DFT results

| formula | space group | system | method | remark | formation energy [eV] |
|---|---|---|---|---|---|
| Pb7SnS8 | P4/mmm | neutral Pb vacancy (site 1 of 4), 32-atom cell, from the pure elements | BEEF-vdW | doubtful: a reported test of magnetic order or of stability may not show what is said of it | 2.49 |